DFT results

compound, symmetry, system, functional, remark, result
NbLi7, Fm-3m, -, DFT (LDA), "doubtful: a missing or small moment may come from starting with too little spin, or none", electronic density of states near the Fermi level (within about 0.2 eV) 1.610 states/eV per atom
intermetallic Mn3Fe2Pt, P3m1, -, DFT-r2SCAN, not the ground state, a 2.735 Å; unit-cell parameter c 13.18 Å; ρ 9.174 g/cm^3; avg. NN distance r_NN 2.671 Å
Ba2NiAg3Si2 (barium nickel silver silicide), P3m1, at a pressure of 6 GPa, DFT-r2SCAN, -, electronic density of states near the Fermi level (within about 0.2 eV) 0.402 states/eV per atom
V3WCN2, Imm2, "+2.4% biaxial strain in the (010) plane, other dimensions held", DFT-r2SCAN, doubtful, strain energy E_s 26.08 meV per atom
Ca4K4AsP3, Amm2, -, BEEF-vdW, doubtful: it includes the strain energy of another functional's geometry, ΔE vs. I4mm order 0.040 meV per atom
NiSiP2, Ima2, -, BEEF-vdW, doubtful: it includes the strain energy of another functional's geometry, ΔE vs. P-4m2 order 40.56 meV per atom
intermetallic HfTi2Cu, P4/mmm, -, PET-OMat-S (machine-learned potential), without LO-TO splitting, highest Γ-point phonon frequency 222 cm-1
mercury(II) cyanamide, P21/c, -, revM11, -, computed energy band gap 8.5 eV
Pt3Ge (platinum germanide), Imma, -, DFT-PBEsol, -, mean atomic volume 15 Å3/atom
KSbSeTe, R3m, -, LAK, -, mean atomic volume 34 Å3/atom
beta1-AlCu3, -, -, DFT (LDA), -, mean atomic volume 12 Å3/atom
intermetallic AgAu4PdSn2, Pm, -, DFT-r2SCAN, -, a 4.450 Å; cell length b 6.423 Å; unit-cell parameter c 5.242 Å; ρ 13.74 g/cm^3; avg. NN distance r_NN 2.827 Å
Cs2PdS2 (cesium palladium sulfide), Cmc21, under biaxial strain of -1.2% in the (100) plane, DFT-HSE06, -, a 3.721 Å; cell length b 12.57 Å; unit-cell parameter c 12.69 Å; ρ 4.882 g/cm^3; avg. NN distance r_NN 2.813 Å; shortest S nearest-neighbour distance 2.390 Å
Hf2La2O5Se2, I4/mmm, under biaxial strain of -1.5% in the (001) plane, DFT-PBEsol, -, mean atomic volume 18 Å3/atom
MoWIr4In2, P4/mmm, -, TM, -, electronic density of states near the Fermi level (within about 0.2 eV) 0.489 states/eV per atom
VLuPO, Pmma, under biaxial strain of +2% in the (100) plane, DFT-r2SCAN, -, largest atomic spin magnetic moment 2.058 μB; strain energy E_s 10.21 meV per atom; average in-plane stress (σ_xx + σ_yy)/2 (tensile > 0) 4.649 GPa
digallium pentatelluride, I4/m, -, DFT-PBEsol, -, mean atomic volume 30 Å3/atom
intermetallic Sc4TiMnPt6, P-3m1, -, PET-OMat-S (machine-learned potential), -, "elastic constant C44 44.02 GPa; Poisson's ratio from the Hill-averaged bulk and shear moduli 0.283; polycrystalline longitudinal sound velocity 4.473 km/s; speed of sound (shear waves, polycrystal) 2.462 km/s; Debye temperature from elastic wave velocities 316.9 K"
V5Te4 (vanadium telluride), I4/m, at a pressure of 3 GPa, DFT-HSE06, doubtful, largest atomic spin magnetic moment 2.520 μB
Ga3In3Se4Te2, -, ultrathin sheet, rSCAN, doubtful, valence band maximum below the vacuum level 5.8 eV
intermetallic MoRh6Ga, P4/mmm, +1.2% [100] uniaxial strain, r²SCAN+SOC, -, electronic density of states near the Fermi level (within about 0.2 eV) 0.622 states/eV per atom
CdInBiTe (cadmium indium bismuth telluride), R3m, fixed CdInSbTe cell, DFT (LDA), -, computed energy band gap 0.0 eV
Zr4ZnC2Bi, P-6m2, under biaxial strain of -1% in the (10-10) plane, DFT-r2SCAN, -, electronic density of states near the Fermi level (within about 0.2 eV) 0.525 states/eV per atom; strain energy E_s 2.417 meV per atom; average in-plane stress (σ_xx + σ_yy)/2 (tensile > 0) -2.166 GPa
MoCu5, P-62m, on the lattice of MoPd5, DFT-r2SCAN, -, "elastic constant C33 126.5 GPa; elastic constant C44 28.28 GPa; Poisson's ratio from the Hill-averaged bulk and shear moduli 0.264; polycrystalline longitudinal sound velocity 3.423 km/s; speed of sound (shear waves, polycrystal) 1.940 km/s; Debye temperature from elastic wave velocities 261.3 K"